LuRu2Si2 (space group #139) / r²SCAN / average Bader volume of Lu 14.3 Å^3 / average Bader volume of Ru 19.5 Å^3 / average Bader volume of Si 13.6 Å^3
NiCrSe4 (space group P2/m) / r2SCAN+rVV10 / average Bader volume of Ni 10.5 Å^3 / average Bader volume of Cr 10.2 Å^3 / average Bader volume of Se 23.8 Å^3
Ag5Cl8Mn (space group #82) / r2SCAN+U+rVV10 / average Bader volume of Ag 18.8 Å^3 / average Bader volume of Mn 12.7 Å^3 / average Bader volume of Cl 25.0 Å^3
Ge5N2Sr6 (space group #59) / r²SCAN / average Bader volume of Sr 20.7 Å^3 / average Bader volume of Ge 33.1 Å^3 / average Bader volume of N 20.0 Å^3
Na4Y3BiTe8 (space group R-3m) / r2SCAN+rVV10 / average Bader volume of Na 10.1 Å^3 / average Bader volume of Y 16.5 Å^3 / average Bader volume of Bi 25.5 Å^3 / average Bader volume of Te 48.4 Å^3
ordered BPNBr2Cl3 (space group #64) / r2SCAN+rVV10 / average Bader volume of B 2.8 Å^3 / average Bader volume of P 5.2 Å^3 / average Bader volume of N 14.5 Å^3 / average Bader volume of Br 38.4 Å^3 / average Bader volume of Cl 30.9 Å^3
ordered Mg0.8Cd0.2Te (space group #156) / r2SCAN+rVV10 / average Bader volume of Mg 7.6 Å^3 / average Bader volume of Cd 24.2 Å^3 / average Bader volume of Te 56.3 Å^3
Au4CrPd3 (space group #71) / r²SCAN / average Bader volume of Cr 10.9 Å^3 / average Bader volume of Pd 15.9 Å^3 / average Bader volume of Au 17.6 Å^3
BaCu2O8V2 (space group #122) / r2SCAN+U / average Bader volume of Ba 22.9 Å^3 / average Bader volume of Cu 9.3 Å^3 / average Bader volume of V 7.5 Å^3 / average Bader volume of O 13.8 Å^3
CuC2NH2Br (space group #2) / r2SCAN+rVV10 / average Bader volume of Cu 13.6 Å^3 / average Bader volume of C 9.5 Å^3 / average Bader volume of N 13.2 Å^3 / average Bader volume of H 6.3 Å^3 / average Bader volume of Br 34.1 Å^3
YSiO (space group R-3m) / r²SCAN / average Bader volume of Y 13.6 Å^3 / average Bader volume of Si 23.1 Å^3 / average Bader volume of O 14.9 Å^3
Al2Ca3Pd7 (space group #166) / r²SCAN / average Bader volume of Ca 14.1 Å^3 / average Bader volume of Pd 23.4 Å^3 / average Bader volume of Al 7.3 Å^3